Simulation summary

We ran PBEsol on HSE06 geometries on F on O's site next to Hf on La's site in hexagonal La2O3 (space group P-3m1) (charge -1, spin 1/2, on the O site with 6 La at a mean 2.73 Å, about C1 symmetry, nucleus: La with 7 O at 2.30 to 2.90 Å, 3.7 Å from the atom with the most spin) (remark: the cell is far too small for this state; the isotropic part lacks core polarization) and found that its isotropic HFCC for lanthanum-139 is 15.7 MHz and its anisotropic ¹³⁹La hyperfine coupling constant b (A∥ = a + 2b) is 6.87 MHz.